Computed values

aqueous cleavage of the Si-H bond of Si(SiH3)(NH2)(OH)-H (a cluster model of silicon with nitrogen) by F⁻, 3 further explicit waters, etchant at 1 mol/L, an alternative to the lowest path found, associative path by PBE0-D3(BJ)/SMD//B3LYP-D4 (remark: this method missed its lab check) → Δ‡G at 25 °C (greatest increase from the reactants or any preceding local minimum) 77.3 kJ mol⁻¹
the aqueous cleavage of the Si-O bond of SiH(OSiH3)2-OSiH3 (a cluster model of hydrogen silsesquioxane) by HF with H3O⁺, 3 further explicit waters, etchant at 1 mol/L, its parts already together, associative path by ωB97M-V/SMD//B3LYP-D4 (remark: this method missed its lab check) → Δ‡G at 25 °C (greatest increase from the reactants or any preceding local minimum) 75.0 kJ mol⁻¹, log10 of the reaction rate per bond in 1/s from the Eyring equation at 25 °C with the preassociated etchant complex at 1 M -0.3
H3O⁺-mediated Hf–O bond hydrolysis in Hf(OH)3–OHf(OH)3 (HfO2 cluster model) in aqueous solution, 3 further explicit waters, etchant at 1 mol/L, hydrolysis by LC-ωPBE-D3(BJ)/SMD//B3LYP-D4 (remark: this method missed its lab check; the metal has fewer neighbors than in many solids, so may react far more easily than its film; the metal may hold too few waters; ωB97M-V's barriers on metals are below measured ones; forms with a further bridge, which can be much lower, were left out) → Δ‡G at 25 °C (greatest increase from the reactants or any preceding local minimum) 67.6 kJ mol⁻¹, log10 of the per-bond transition state theory rate in s⁻¹ at 25 °C in 1 M etchant 0.9
aqueous cleavage of the Si-O bond of SiF2-O in the ring SiF2O(SiH2O)3 (a cluster model of SiO2) by F⁻, 3 further explicit waters, etchant at 1 mol/L, associative path by r2SCAN-D4/SMD//B3LYP-D4 (remark: this method missed its lab check) → Δ‡G at 25 °C (greatest increase from the reactants or any preceding local minimum) 37.5 kJ mol⁻¹, log10 of the per-bond transition state theory rate in s⁻¹ at 25 °C in 1 M etchant 6.2
Si–N bond-breaking reaction between HF2⁻ and a cluster mimicking silicon nitride (Si(NH2)(OH)2-N(SiH3)2) under aqueous conditions, 3 further explicit waters, etchant at 1 mol/L, an alternative to the lowest path found, associative path by PBE0-D3(BJ)/SMD//B3LYP-D4 (remark: this method missed its lab check; ωB97M-V's Si-N barriers are far below those from measured etch rates) → Δ‡G at 25 °C (greatest increase from the reactants or any preceding local minimum) 63.2 kJ mol⁻¹
H3O⁺-mediated Si–O bond hydrolysis in Si(OH)3–OSi(OH)F2 (SiO2 cluster model) in aqueous solution, 3 further explicit waters, etchant at 1 mol/L, associative path by ωB97M-V/C-PCM//B3LYP-D4 (remark: this method missed its lab check; probably too high, as the hydronium must stay beside the bond) → Δ‡G at 25 °C (greatest increase from the reactants or any preceding local minimum) 86.8 kJ mol⁻¹, log10 of the per-bond transition state theory rate in s⁻¹ at 25 °C in 1 M etchant -2.4
Si–Ge bond cleavage in Si(SiH3)2(OH)-GeH3 (a cluster model of SiGe) by HF in aqueous solution, 3 further explicit waters, etchant at 1 mol/L, associative path by ωB97M-V/C-PCM//B3LYP-D4 (remark: this method missed its lab check; ωB97M-V's barriers for Ge and SiGe are far above those from measured etch rates) → Δ‡G at 25 °C (greatest increase from the reactants or any preceding local minimum) 84.8 kJ mol⁻¹, log10 of the per-bond transition state theory rate in s⁻¹ at 25 °C in 1 M etchant -2.1
aqueous cleavage of the Ge-Si bond of Ge(OSiH3)3-SiH3 (a cluster model of SiGe under its native oxide) by HF, 3 further explicit waters, etchant at 1 mol/L, direct path with no adduct by ωB97M-V/SMD//B3LYP-D4 (remark: this method missed its lab check; ωB97M-V's barriers for Ge and SiGe are far above those from measured etch rates) → Δ‡G at 25 °C (greatest increase from the reactants or any preceding local minimum) 196.2 kJ mol⁻¹, log10 of the per-bond transition state theory rate in s⁻¹ at 25 °C in 1 M etchant -21.6, per-bond log_10(k_TST/L mol⁻¹ s⁻¹) at 25 °C in the dilute limit -21.6